Sc2NiAg (Fm-3m) by r2SCAN -> plasma energy ħω_p 5.58 eV, √⟨v_F²⟩ 5.37 ×10⁵ m/s, ρ0 × λ 8.67 ×10⁻¹⁶ Ω m²
SrMgAgIn2 (Imm2) by r2SCAN -> ε′(633 nm) -2.4, dielectric loss factor ε″ at 633 nm wavelength 19